Calculated properties

- Y2VCoSi2C [Cm, No. 8]: r2SCAN mean Bader charge (Y) 1.71 e, mean Bader charge (V) 0.92 e, mean Bader charge (Co) -0.43 e, mean Bader charge (Si) -1.11 e, mean Bader charge (C) -1.70 e
- Hf3Au2Al [Fd-3m, No. 227]: r2SCAN interband ε2 (0.5 eV) 93, interband ε2 (0.75 eV) 53, interband ε2 (1 eV) 35, interband ε2 (1.25 eV) 31, interband ε2 (1.5 eV) 26, interband ε2 (2 eV) 20
- PuP2O6F2 [C2/m]: r²SCAN+rVV10 net magnetic moment 0.36 μB per atom
- kalsilite (KAlSiO4) [P63]: r2SCAN electron mass (in the ab plane) 0.50 m_e, electron mass (along c) 0.51 m_e